DFT results

1. trigonal Ga₂O₆SnZn in P3̄m1, trigonal, neutral Sn on the Zn site, 40-atom cell, from the pure elements: HSE06 hybrid DFT (remark: doubtful: it includes the strain energy of another functional's geometry) E_form 0.51 eV
2. AuAsO4 in I-4, (100) surface, 6.0 Å film: DFT-LDA ionisation energy 7.88 eV
3. monoclinic Cd₈MgS₂Se₄SnTe₄ in P2/m, monoclinic: r2SCAN meta-GGA (remark: doubtful: the cell and its end members may not have kept one structure) ΔE_mix vs. C2/m Cd₄SnSTe₂Se₂ and C2/m Cd₄MgSTe₂Se₂ -1.269 meV atom⁻¹
4. Au5AgSb in P4/mmm: r2SCAN+rVV10 D(E) averaged from about 0.4 eV below to about 0.4 eV above E_F 0.345 states/eV per atom
5. alpha-O₂Pb, Co-on-Pb substitution, 1 in 8: r2SCAN meta-GGA (remark: doubtful) cell spin magnetic moment 4.969 Bohr magnetons, maximum site-projected spin moment 3.120 Bohr magnetons
6. orthorhombic BrIS₂Sc₂ in Pmm2, orthorhombic, two-dimensional (2D) nanosheet, 1 layer: r2SCAN+D3(BJ) E_f -2.11 eV per atom
7. triclinic Cl₃Rb (100) surface in P1̄, triclinic, 5.5 Å film: r2SCAN meta-GGA CBM depth below vacuum 4.34 eV
8. orthorhombic AlGaMn in Amm2, orthorhombic: r2SCAN+rVV10 D(E) averaged from about 0.4 eV below to about 0.4 eV above E_F 0.437 states/eV per atom, spin polarization near E_F -18.11 %, maximum site-projected spin moment 2.373 Bohr magnetons